Calculated properties

orthorhombic AgUO4 (Cmmm, #65) by DFT-r2SCAN => mass density 8.16 g/cm3, signed distance to the hull of all other phases (positive above) 36 meV per atom, E_coh per atom 5.46 eV per atom
monoclinic ScIn5S4 (C2/m, #12) by r²SCAN+rVV10 => mass density 5.03 g/cm3, signed distance to the hull of all other phases (positive above) 27 meV per atom, E_coh per atom 3.86 eV per atom, N(EF) 0.14 per eV per atom
MnRuAs (P4/nmm) by DFT-r2SCAN => mass density 8.05 g/cm3, E_coh per atom 4.48 eV per atom, N(EF) 0.443 per eV per atom
Co3RhSi2 (P21/m) by DFT-r2SCAN => mass density 8.27 g/cm3, signed distance to the hull of all other phases (positive above) 39 meV per atom, E_coh per atom 5.24 eV per atom, N(EF) 0.56 per eV per atom
monoclinic TlRuO4 (P21/c, #14) by DFT-r2SCAN => mass density 8.41 g/cm3, signed distance to the hull of all other phases (positive above) 14 meV per atom, E_coh per atom 4.23 eV per atom
monoclinic YBiO4 (P2/c, #13) by DFT-r2SCAN => mass density 7.61 g/cm3, signed distance to the hull of all other phases (positive above) -7 meV per atom, E_coh per atom 5.14 eV per atom
orthorhombic SrTi3O4 (Immm, #71) by r²SCAN+U => mass density 4.54 g/cm3, signed distance to the hull of all other phases (positive above) 89 meV per atom
orthorhombic Zn4MoN4 (Pmn21, #31) by DFT-r2SCAN => mass density 5.83 g/cm3, signed distance to the hull of all other phases (positive above) 70 meV per atom, E_coh per atom 3.66 eV per atom, N(EF) 0.05 per eV per atom